Computed values

Calculations on Si(nPr)(OMe)3 adsorbed on bare Mo(110) (coverage 0.65 per nm², intact) with r²SCAN+rVV10 (remark: at best metastable, as a reacted form is lower in r2SCAN+rVV10) yield a shortest bond from adsorbate O to surface Mo of 2.31 Å, a largest change in C-O bond length on adsorption of 0.031 Å and a largest change in Si-O bond length on adsorption of 0.028 Å.